DFT results

We ran HSE06 on r2SCAN geometries on an O atom (neighbours Zn at 1.91 Å (which has 3 O), In at 2.06 Å (4 O), In at 2.29 Å (6 O); 1.98 Å from the defect) with the most spin in its sphere at an O vacancy with one H 3.8 Å away (charge 0; as H on metal; the missing O was bonded to 1 In and 2 Zn; the metals nearest to the vacant site are Zn at 1.8 Å, In at 1.9 Å, Zn at 2.1 Å, Zn at 2.5 Å and Zn at 3.2 Å) in reduced-density amorphous InGaZnO$_{4}$ (ρ = 5.24 g cm⁻³) (remark: not checked against measurements; a learned potential made the glass; this form is never the stable one in HSE06) and found that its Fermi contact coupling A$_{iso}$ of ¹⁷O is -69.0 MHz, its ¹⁷O hyperfine tensor eigenvalue closest to zero is -44.0 MHz, its intermediate-magnitude principal value of the ¹⁷O hyperfine tensor is -45.0 MHz and its largest-magnitude principal value of the ¹⁷O hyperfine tensor is -119 MHz.